| compound | symmetry | case | method | remark | result |
|---|---|---|---|---|---|
| α-cristobalite SiO2(101) with 4.9 single silanols per nm² | - | band of the bend of OH bonded to Hf and Zr (the lower in wavenumber of 2 such; one mode per cell) at the reacting site after the step Hf-O-H* + Zr(NMe2)4 → Hf-O-Zr(NMe2)3* + HNMe2 (earlier: HfCl4 binds at O-H and loses Cl as HCl, then H2O replaces the grafted group's Cl with OH, releasing HCl (three times)), 1.6 nm² cell | r2SCAN+rVV10 | such values missed their lab check in r2SCAN+rVV10; the product may have lower forms | harmonic frequency 476 cm-1; harmonic vibrational frequency upon H-to-D isotopic substitution 372 cm-1 |
| clean p(2×2)-reconstructed Ge(100) surface with asymmetric (buckled) dimers after uptake of 1.6 I atoms/nm² | - | removal of one surface atom as GeI(g), 1.28 nm² cell | rev-vdW-DF2//r2SCAN+rVV10 | not checked against measurements; an upper bound | E_removal (easiest site found, any ligands from the surface) 3.68 eV |
| bare Si0.5Ge0.5(100)-p(2×2) with asymmetric dimers | - | recoil ejection of Ge from the surface, kick along the outward normal to the Ge atom, which has 3 Ge-Ge and 1 Ge-Si bonds to the surface and lies 1.50 Å below the highest atom, 1.22 nm² cell at 0 K | PBEsol on r2SCAN geometries | not checked against measurements | ΔE for removal of neutral Ge to infinity (all atoms frozen) 6.86 eV |
| zinc blende CdTe | - | substitutional Pd on the Cd site (PdCd), net spin 2 μB at charge 0 and 1 μB at charge -1 | r²SCAN | such energies were too low in their lab check | vertical PL energy, conduction band electron captured by the defect at q = 0 0.35 eV; vertical optical ionization energy, electron to the conduction band, initial charge state -1 0.67 eV; vertical PL energy, valence band hole captured by the defect at q = -1 0.50 eV; vertical absorption energy for exciting a valence band electron to the defect at charge 0 0.82 eV |
| amorphous GeSe2 | - | one H2 molecule, at one cell's bottleneck, centred 2.59 Å from the nearest atom of the undisturbed glass, closest contact H to Se 2.77 Å | transition-state theory on r2SCAN+rVV10 | not checked against measurements; a learned potential made the glass; uncertain by an order of magnitude or more; a real film may be far more permeable | log₁₀[P/(mol m⁻¹ s⁻¹ Pa⁻¹)] (that cell, dilute gas, 25 °C) -19.0; log₁₀[P/(mol m⁻¹ s⁻¹ Pa⁻¹)] (that cell, dilute gas, 200 °C) -16.7; log₁₀[P/(mol m⁻¹ s⁻¹ Pa⁻¹)] (that cell, dilute gas, 400 °C) -15.5 |
| β-Ga2O3 | C2/m | substitutional As on the Ga site (AsGa), charge +1, spin 1/2, on the Ga site with 4 O at a mean 1.84 Å, about Cs symmetry, nucleus: As with 4 O at 1.77 to 1.92 Å, part of the defect and with the most spin | HSE | this charge is never the stable one; the isotropic part lacks core polarization; in a test radical the isotropic part was over 25% off the all-electron value | arsenic-75 hyperfine tensor eigenvalue with the smallest absolute value 4711 MHz; arsenic-75 hyperfine tensor eigenvalue with the middle absolute value 4758 MHz; ⁷⁵As hyperfine principal component A_zz (largest in magnitude) 4915 MHz |
| Ru(10-11) slab with a single H-for-Ru substitution at 0.3 Å depth | - | H sits at the side of the vacancy, whose formation is included | BEEF-vdW on rescaled rev-vdW-DF2 geometries | the same calculation in rev-vdW-DF2 missed its lab check on pure metals; metastable, as the impurity lies lower away from the site | substitutional formation energy of H on the Ru site relative to ½ H2(g) and bulk Ru 0.90 eV; E_segr from a like site at 4.4 Å depth to this site (negative if exothermic) -1.76 eV |
| reaction SiH3Cl* → SiH3* + Cl* on Co/Si-terminated CoSi(100) precovered with 1.9 (Cp) per nm² | - | 1.56 nm² cell | harmonic transition-state theory on rev-vdW-DF2 | this method missed its lab check on clean surfaces' barriers; the barrier may be too high, as the path starts above the reactants' lowest state | log10 of the reverse rate constant in s⁻¹ at 300 °C, per site at unit coverages 6.5; log10 of the reactive sticking coefficient at 300 °C, neglecting site blocking by the layer 0.0 |
| the reaction SiHCl3* → SiHCl2* + Cl* on Si-terminated PtSi(011) (axes b < a < c) precovered with 6.3 Cl per nm² | - | 1.58 nm² cell | rev-vdW-DF2 | the barrier may be too high, as the path starts above the reactants' lowest state; the surface itself rearranges | TS Si···Cl distance (bond cleavage) 2.31 Å; ν_imag of the transition state (magnitude, slab frozen) 78 cm-1; q_ads(TS), net Bader charge -0.14 e; ΔZPE‡ (forward) -0.03 eV |
| amorphous In-Ga-Zn-O (In:Ga:Zn = 1:3:6) | - | O atom (bonded to 1 In, 1 Ga and 2 Zn; to 1 In, 1 Ga and 1 Zn without the defect; 2.98 Å from the defect) at an O vacancy (charge +2; the missing O was bonded to 1 Ga and 2 Zn; nearest metals Zn at 2.3 Å, Zn at 2.4 Å, Zn at 2.9 Å, Ga at 3.0 Å and Ga at 3.1 Å) | r²SCAN | such values missed their lab check; a learned potential made the glass; includes a lasting rearrangement of the glass; the sign means little, as η is near 1 | ¹⁷O quadrupolar coupling constant C_Q 3.32 MHz; EFG asymmetry parameter η 0.98 |
| monoclinic O2Zr | - | substitutional Pt on the Zr site (PtZr), charge -3, spin 1/2, about C1 symmetry, nucleus: O with 2 Zr at 1.97 to 2.06 Å and 1 Pt at 2.21 Å, 2.21 Å from the atom with the most spin | r2SCAN on HSE06 geometries | this charge is never the stable one | C_Q(¹⁷O) -2.20 MHz; N↑ − N↓ in the atom's Voronoi cell 0.085 electrons |
| hydroxylated (001) surface of anatase TiO2 with 4.7 terminal OH groups per nm² | - | surface Ti atom (bonded to 5 O, and to O of the adsorbate; 1.6 Å below the adsorbate-free surface's top heavy atom) beside intact adsorbed EtOH, coverage 0.78 per nm² | PBEsol ΔSCF on r2SCAN+rVV10 geometries | the real surface's full reconstruction is left out; less sure for a transition metal in a compound | titanium 2p3/2 core-electron binding energy shift (ΔCEBE) from the same level in the substrate 0.06 eV |
| cassiterite (O2Sn) | - | substitutional Al on the Sn site (AlSn) | DD-RSH-CAM | not converged with the cell's size; the carriers may be the host's own; a charge may not be stable; the host's gap may be too wide; this method missed its lab check | transition level ε(0/+3) measured from the VBM 1.68 eV; transition level ε(0/+3) measured down from the CBM 2.46 eV |
| intermetallic CaAg2 | Imma | (110) top surface, current along [1-11], single crystal with fully diffuse surfaces | r2SCAN + a Boltzmann size-effect model | not checked against measurements; its bulk resistivity comes from a calculation that missed its lab check | thin-film resistivity at 295 K and 5 nm thickness 26.8 uOhm cm; thin-film resistivity at 295 K and 10 nm thickness 18.1 uOhm cm; thin-film resistivity at 295 K and 20 nm thickness 13.2 uOhm cm |
| Ni(acac)2 adsorbed on Al-terminated Ni2Al3(10-11) | - | acac: acetylacetonate | detailed balance with unit sticking on rev-vdW-DF2 | this method missed its lab check on binding energies | common logarithm of the desorption rate coefficient k_des in s⁻¹ at 200 °C -39.5; common logarithm of the desorption rate coefficient k_des in s⁻¹ at 300 °C -29.3; common logarithm of the desorption rate coefficient k_des in s⁻¹ at 400 °C -22.1 |
| interstitial oxygen near the interface between amorphous HfO2 and the underlying amorphous In2O3 | - | 6.8 Å into the amorphous In2O3 from interface 1, bonded to 1 In + 2 O at charge +2, bonded to 4 In at charge -2 | HSE | one site in one model; a metastable level; the glass itself may hold the carrier; the defect moves or rebonds away from this site; its depth differs with its charge; this method missed its lab check | (+2/+1) charge transition level above the a-In2O3 VBM 1.86 eV; depth of the (+2/+1) defect level below the conduction band edge of amorphous In2O3 0.18 eV; (+2/+1) charge transition level above the a-HfO2 VBM 2.09 eV; depth of the (+2/+1) defect level below the conduction band edge of amorphous HfO2 3.46 eV |
| wurtzite AlN | - | substitutional Co on the Al site (CoAl), charge +1, 5 unpaired electrons, no free-carrier scattering, 1e20 defects/cm³, averaged over directions | PBEsol (partly with r2SCAN force constants) + T-matrix and Boltzmann transport | the same calculation in r2SCAN missed its lab check on dopants that give free carriers; the defect's scattering is probably a little low; leaves out scattering by the defect's spin or reorientation | lattice thermal conductivity κ_L at 300 K including only the force-constant perturbation of the defect 246 W/(m K) |
| cubic AlAs | - | substitutional Ta on the Al site (TaAl), charge +2 | GGA-PBEsol | from a small supercell, whose images affect the defect strongly | d(Ta–As) for the 4 closest As atoms 2.47 Å; Ta–As stretching force constant for the 4 nearest As neighbors 10.1 eV/Å² |
| free-standing HfO2 slab (parent phase: polar orthorhombic Pca21, orientation: (001), cation layers: 6) | - | polar axis c, with 1 × (O replaced by 2 F) on each face per 26 Å² cell, faces named by its polarization as cut | PBEsol on r2SCAN+rVV10 geometries | not checked against measurements; the film left that phase as it relaxed, and what it became depends on the search; rough, as the bare film leaves this phase | energy of the exchange reaction between the bare film and HF, evolving H2O, per O replaced by 2 F (negative if exothermic) -2.625 eV |
| amorphous InZnO_x (In/Zn = 1/5) | - | Zn atom (neighbours O at 1.94, 2.00 and 2.02 Å; H at 1.61 Å; nearest metal In at 2.85 Å; 1.61 Å from the defect) at an O vacancy with one H 4.0 Å away (charge -1; as H on metal; the missing O was bonded to 4 Zn; the metals nearest to the vacant site are In at 1.9 Å, Zn at 2.0 Å, Zn at 2.0 Å, Zn at 2.0 Å and In at 3.2 Å) | HSE06 on r2SCAN geometries | such values missed their lab check; a learned potential made the glass; it may ionize in a larger cell; metals trap two of the electrons, and in HSE06 such forms are almost never as stable as charge +1 | ⁶⁷Zn NQCC (C_Q) 11.5 MHz; EFG asymmetry parameter η 0.87 |
| MgZnO2 (Pmc21) with Sb on 6.25% of the Mg sites (1.3×10²¹ cm⁻³) | - | ordered alloy, periodic array of neutral dopants, at the undoped r2SCAN lattice, site symmetry m, no spin-orbit coupling | r²SCAN | not checked against measurements | theoretical forbidden energy gap of the dopant-free host 2.658 eV |
| wurtzite GaN | - | substitutional Pb on the Ga site (PbGa), charge -1 | r²SCAN | - | off-centre shift of lead relative to the lattice site 0.16 Å |
| Mo | Im-3m | ordered alloy with iron at a site fraction x = 1/16 on the molybdenum sublattice, neutral Mo15Fe cell of symmetry Pm-3m, in tension along [100], other stresses relaxed | GGA-PBEsol | not checked against measurements; earlier instabilities weren't tested | ideal tensile strength σ_ideal at the first Cauchy stress maximum 26.6 GPa; engineering strain corresponding to the ideal tensile strength 12 %; solute-induced relative change in the host's ideal strength in tension -11.8 % |
| solid Ti(C9H16NO2)2(NEt2)2 (C9H16NO2 has SMILES COCCCN=C(C)C=C(C)[O-]) | - | molecular crystal, space group C2/c, 2 formula units per primitive cell, hypothetical packing copied from the Zr analogue | rev-vdW-DF2 | this method missed its lab check on differences between like compounds; this functional's sublimation energies depend on the pseudopotentials | vibrationless sublimation energy Δ_subE at 0 K 160.7 kJ mol⁻¹; sublimation enthalpy at 298 K from the static energy with a −2RT correction 155.7 kJ mol⁻¹; E(unrelaxed isolated molecule) − E(crystal per molecule) 169.5 kJ mol⁻¹; negative of the intramolecular strain energy in the crystal -8.9 kJ mol⁻¹ |